## MgRb2H4 (space group No. 62)
r²SCAN results
ρ: 2.31 g/cm³
decomposition energy ΔEd (compound minus competing phases): 26 meV/atom
cohesive energy Ec: 2.09 eV atom⁻¹